First-principles data

Task: estimate the GAM result for FeCu₂ [Fmmm, #69] (remark: not the ground state).
Answer: density of states within about 0.4 eV of the Fermi energy 1.200 states/eV per atom and maximum atom-resolved spin moment 2.724 μ_B

Task: estimate the HSE06 result for Sc₃P₂Bi [P6₃/mmc, #194] (-3% uniaxial strain along [0001]) (remark: doubtful: the average over energy may be far from the value at the Fermi level itself, and can even change the other way).
Answer: density of states within about 0.4 eV of the Fermi energy 0.270 states/eV per atom

Q: What does LDA give for C14 Laves phase TiCr₂ (-2.25% biaxial strain in the (10-10) plane)?
A: The density of states within about 0.4 eV of the Fermi energy is 0.779 states/eV per atom.

Task: estimate the r2SCAN result for FeRh₂In [P4/mmm, #123] (spins up-up-down).
Answer: density of states within about 0.4 eV of the Fermi energy 0.567 states/eV per atom, spin polarization near the Fermi level -25.57 %, maximum atom-resolved spin moment 3.476 μ_B and energy referenced to the calculation started from parallel spins 4.216 meV per Fe atom

Task: estimate the BEEF-vdW result for Ta6CrMo5 [Immm].
Answer: density of states within about 0.4 eV of the Fermi energy 0.843 states/eV per atom

Q: What does PBEsol give for MnFeCo₆Ga₄ [I4/mmm, #139]?
A: The density of states within about 0.4 eV of the Fermi energy is 0.573 states/eV per atom, the spin polarization near the Fermi level is 19.12 % and the maximum atom-resolved spin moment is 2.888 μ_B.

Task: estimate the r2SCAN result for Sc₄GeSe₃ [P2/c, #13] (-2% biaxial strain in the (001) plane).
Answer: density of states within about 0.4 eV of the Fermi energy 0.409 states/eV per atom, E_strained − E_unstrained 7.815 meV/atom and mean biaxial stress (tension positive) -3.003 GPa

Task: estimate the LAK result for Zr₂Fe₂GeSb [I4̄2d, #122] (spins ferromagnetic).
Answer: density of states within about 0.4 eV of the Fermi energy 0.325 states/eV per atom, spin polarization near the Fermi level -84.35 % and maximum atom-resolved spin moment 2.195 μ_B

Task: estimate the LDA (VWN) result for CrPt₅P [P4/mmm, #123] (spins parallel).
Answer: density of states within about 0.4 eV of the Fermi energy 0.754 states/eV per atom, spin polarization near the Fermi level 71.07 % and maximum atom-resolved spin moment 2.942 μ_B

Task: estimate the PBEsol result for SnSi6C3Ge4 [Cm] (-1.5% uniaxial strain along [100]).
Answer: density of states within about 0.4 eV of the Fermi energy 0.181 states/eV per atom

Q: What does r2SCAN give for In₄Pd₆SnPb [C2/m, #12] (+0.5% biaxial strain in the (100) plane)?
A: The density of states within about 0.4 eV of the Fermi energy is 0.299 states/eV per atom, the E_strained − E_unstrained is 0.417 meV/atom and the mean biaxial stress (tension positive) is 0.717 GPa.

Q: What does r2SCAN give for CoP2 [Pa-3]?
A: The density of states within about 0.4 eV of the Fermi energy is 0.739 states/eV per atom.